Within r2SCAN, delta′-Ti2N (I41/amd) (+1.5% biaxial strain in the (110) plane) is found to have an electronic DOS in a window of about ±0.2 eV centered on the Fermi energy of 0.419 states/eV per atom, an E<sub>strained</sub> − E<sub>unstrained</sub> of 4.983 meV per atom and a mean biaxial stress (tension positive) of 4.393 GPa.